compound	case	theory	remark	VBM depth below vacuum [eV]
C1 Ge1	ultrathin sheet, two layers, turned 180°, C over Ge	PBEsol	-	4.5
Pt1 Se2	ultrathin sheet, two layers, turned 180°, Se over a deeper Se	LDA	doubtful	5.1
In1 Te1	ultrathin sheet, two layers, turned 180°, Te over Te	LDA	-	5.4
In1 Se1	ultrathin sheet	r2SCAN	-	6.3
SrPbPI	sheet	rev-vdW-DF2	doubtful	6.3
Ga1 Se1	ultrathin sheet, two layers, parallel, Se over Ga	LAK	-	5.8
Te2 W1	ultrathin sheet, two layers, turned 180°, Te over W	r2SCAN	-	4.8
Se2 Sn1	ultrathin sheet, two layers, parallel, Se over Se	PBE+D3	-	5.8